DFT results

compound & symmetry & functional & result \\
\hline
rhombohedral Al$_{3}$Pt$_{4}$Mn & R$\bar{3}$m & r2SCAN & elastic stiffness constant C$_{11}$ 293 GPa; elastic stiffness constant C$_{12}$ 160 GPa; elastic stiffness constant C$_{13}$ 131 GPa; elastic stiffness constant C$_{33}$ 231 GPa; elastic stiffness constant C$_{44}$ 35.7 GPa; elastic stiffness constant C$_{14}$ -33.9 GPa \\
monoclinic Li$_{2}$FeHP$_{2}$O$_{8}$ & P2$_{1}$ & r²SCAN+U & mean atomic volume 10.0 Å³/atom \\
rhombohedral ZrMgSc$_{2}$ & R3m & r2SCAN & calculated E$_{gap}$ 0.00 eV \\
1H-CaAlSi & P-6m2 & r2SCAN & L* 70; CIELAB a* (+ red, − green) -9; CIELAB b* (+ yellow, − blue) -1; CIELAB chroma 9 \\